Calculated properties

compound & case & theory & remark & log10 of the uptake rate ratio of Mo(110) to Al$_{2}$O$_{3}$ at 150 °C & log10 of the uptake rate ratio of Mo(110) to Al$_{2}$O$_{3}$ at 250 °C \\
\hline
bare Mo(110) vs. a-Al$_{2}$O$_{3}$ (7.2 OH/nm²) & initial uptake of trimethylgallium after the inhibitor aniline (100 Pa; a layer with a one-molecule gap in each cell wherever it stays), P$_{prec}$ = 10 Pa & transition-state theory on rev-vdW-DF2//r2SCAN+rVV10 (no better than guessing on published processes) & this method missed its lab check on sticking probabilities; first steps on ideal surfaces, not a film's selectivity; one patch of a glass that a learned potential made; the slab has a lower form; this approach missed its lab check on selectivity; uptake on Mo(110) may be too high & 0.0 & 0.0 \\